DFT results

* GaP (gallium(III) phosphide), P-on-Ga antisite, charge +1, spin 1/2, about C3v symmetry, nucleus: Ga with 4 P at 2.34 to 2.39 Å, 6.14 Å from the atom with the most spin, mean of 3 alike: PBEsol on HSE06 geometries (remark: the isotropic part lacks core polarization) A_iso(⁶⁹Ga) 42.5 MHz, Ga-69 dipolar hyperfine constant A_dip (A∥ = A_iso + 2A_dip) 2.26 MHz
* ordered Hf0.5Zr0.5O2 in Pc, W-on-Hf substitution next to an Y-on-Hf substitution, polar orthorhombic phase, Hf and Zr in alternate (001) planes, charge 0, spin 1/2, about C1 symmetry, nucleus: Zr with 7 O at 2.03 to 2.27 Å, 3.49 Å from the atom with the most spin: PBEsol on HSE06 geometries (remark: not checked against measurements) ⁹¹Zr nuclear quadrupole coupling constant (NQCC) 23.3 MHz
* 4H-SiC in P63mc, Mg on Si's site next to interstitial F, 4H polytype, charge +1, spin 1, on the quasi-cubic site of Si, about Cs symmetry, nucleus: C with 3 Si at 1.85 to 1.87 Å and 1 Mg at 2.12 Å, with the most spin, mean of 2 alike: HSE06 isotropic ¹³C hyperfine coupling constant 25.7 MHz, dipolar ¹³C hyperfine coupling constant T (A∥ = a_iso + 2T) 26.5 MHz, site spin magnetisation (Voronoi-cell integration) 0.556 electrons, spin-up minus spin-down s occupation in the atom's PAW sphere 0.018 electrons, net p-electron spin within the atom's projector augmented-wave sphere 0.300 electrons
* WF6 adsorbed on a bare TiC(100) slab, intact molecule, surface coverage 0.82 nm^-2: r2SCAN+rVV10 (remark: this method missed its lab check; at best metastable, as a reacted form is lower in r2SCAN+rVV10) ΔE_ads (negative means binding) -2.33 eV